{"formula": "YCuSe2", "sg": "P21/c", "case": "ε_biax = +3% in the (100) plane, all other strains zero", "xc": "GGA-PBEsol", "mean nearest-neighbour distance [Å]": 2.547, "distance from selenium to the closest atom in its first coordination shell [Å]": 2.432, "longest center-to-vertex distance in the Se coordination polyhedron [Å]": 2.625}
{"formula": "ordered MoS1.5Se0.5", "sg": "P3m1", "case": "uniaxial [1-100] strain of -1.5%", "xc": "GFN1-xTB (tight binding)", "remark": "doubtful: it relaxed to a cell whose proportions differ from the given one's by over 8%", "strain energy per atom [meV per atom]": 1.762, "σ (uniaxial, tension positive) [GPa]": -2.062}